DFT results

Task: estimate the transition-state theory on r2SCAN+rVV10 (no better than guessing on published processes) result for the initial uptake of isopropoxodimethylaluminium after the inhibitor acetic acid (100 Pa; a layer with a one-molecule gap in each cell wherever it stays) on bare Cu(111) versus amorphous Al2O3 with 7.2 OH per nm² (precursor at 10 Pa) (remark: this method missed its lab check on sticking probabilities; first steps on ideal surfaces, not a film's selectivity; one patch of a glass that a learned potential made; the slab has a lower form; this approach missed its lab check on selectivity; uptake on Al2O3 may be too low; uptake on Cu(111) may be too low).
Answer: log10[uptake rate on Cu(111) / uptake rate on Al2O3] at 250 °C 7.2 and log10[uptake rate on Cu(111) / uptake rate on Al2O3] at 350 °C 6.3